Calculated properties

With PET-OMat-S (machine-learned potential), we obtain for a (100) slab of orthorhombic AsFe<sub>2</sub>LaN [Cmcm] (slab thickness = 5.8 Å) a surface energy of 1.47 J/m2.
Calculations on the (11-20) surface of GaBP2 [R3m] (3.5 Å film) with PBEsol yield a surface energy of 0.61 J/m2.
With PBE, we obtain for the (11-20) surface of CsCrS2 [R-3m] (7.3 Å film) (remark: doubtful: it includes the strain energy of another functional's geometry) a surface energy of 0.25 J/m2.
With WC, we obtain for the (110) surface of CuTlSe2 [I-42d] (6.2 Å film) a surface energy of 0.38 J/m2.
With PBE, we obtain for a (10-10) slab of wurtzite cadmium telluride (slab thickness = 16.1 Å) a surface energy of 0.18 J/m2.
Calculations on the (001) surface of B20 MnSi [P213] (8.9 Å film) with r2SCAN (remark: doubtful: it includes the strain energy of another functional's geometry) yield a surface energy of 1.83 J/m2.
With PET-OMAD-S (machine-learned potential), we obtain for a (0001) slab of rhombohedral GaAs (gallium arsenide) [R-3m] (slab thickness = 20.0 Å) a surface energy of 0.94 J/m2. When GaAs (F-43m) is measured, the surface energy is 0.87 J/m² ((110) face, fracture energy, fracture experiments).
With MEAM (force field), we obtain for a (100) slab of monoclinic CoNi<sub>6</sub> [C2/m] (slab thickness = 14.9 Å) a surface energy of 1.89 J/m2.
With LDA, we obtain for a (10-10) slab of trigonal Br<sub>6</sub>MgSn<sub>2</sub> [P-31m] (slab thickness = 12.2 Å) a surface energy of 0.24 J/m2.
With MACE-MPA-0 (machine-learned potential), we obtain for a (001) slab of monoclinic CoNi<sub>3</sub>Si<sub>4</sub> [P2<sub>1</sub>/m] (slab thickness = 7.7 Å) a surface energy of 1.78 J/m2.
With PBE, we obtain for a (11-20) slab of rhombohedral CoNiSi<sub>4</sub> [R-3m] (slab thickness = 7.5 Å) (remark: doubtful: it includes the strain energy of another functional's geometry) a surface energy of 1.45 J/m2.
Calculations on the (11-20) surface of GaAlNAs [P3m1] (7.1 Å film) with PBEsol yield a surface energy of 0.17 J/m2.
Calculations on the (100) surface of Lu2Pd2In [P4/mbm] (3.8 Å film) with PBEsol yield a surface energy of 1.45 J/m2.
Calculations on the (010) surface of Ba3Cd2Sb4 [C2/m] (4.9 Å film) with PET-OMat-S (machine-learned potential) yield a surface energy of 0.43 J/m2.
With LDA, we obtain for a (11-20) slab of rhombohedral NiPt [R-3m] (slab thickness = 5.4 Å) (remark: doubtful: it includes the strain energy of another functional's geometry) a surface energy of 2.93 J/m2.
With PET-OMat-S (machine-learned potential), we obtain for a (100) slab of orthorhombic PtSi<sub>2</sub>Ti [Pmn2<sub>1</sub>] (slab thickness = 6.0 Å) a surface energy of 1.11 J/m2.
Calculations on the (110) surface of K2HgO2 [I4/mmm] (8.3 Å film) with BLYP yield a surface energy of 0.27 J/m2.
With PBE, we obtain for a (0001) slab of beta-silicon nitride (slab thickness = 5.9 Å) a surface energy of 2.57 J/m2. As measured, Si3N4 (phase not stated) has a mean surface energy of 1.8 J/m² (clean powder surface).
With PBEsol, we obtain for a (010) slab of orthorhombic FeGe<sub>2</sub>Ni [Pmn2<sub>1</sub>] (slab thickness = 10.9 Å) (remark: doubtful) a surface energy of 2.57 J/m2.
With revPBE, we obtain for a (001) slab of orthorhombic NbO<sub>8</sub>Sc<sub>2</sub>Ta [Immm] (slab thickness = 3.4 Å) (remark: doubtful: it includes the strain energy of another functional's geometry) a surface energy of 0.81 J/m2.
Calculations on a (001) slab of karrooite (magnesium dititanate) [Cmcm] (slab thickness = 5.0 Å) with rigid-ion Morse (force field) yield a surface energy of 1.44 J/m2.
Calculations on a (001) slab of epsilon-FeSi-type nickel monosilicide (slab thickness = 11.2 Å) with PET-MAD-S 1.6 (machine-learned potential) yield a surface energy of 0.94 J/m2.
With LDA, we obtain for a (100) slab of tetragonal AlHf<sub>2</sub>Ni<sub>2</sub> [P4/mbm] (slab thickness = 7.0 Å) (remark: doubtful: it includes the strain energy of another functional's geometry) a surface energy of 2.74 J/m2.
With r2SCAN+rVV10, we obtain for a (010) slab of orthorhombic Mo<sub>2</sub>NbTi [Imm2] (slab thickness = 8.8 Å) (remark: doubtful: it includes the strain energy of another functional's geometry) a surface energy of 2.82 J/m2.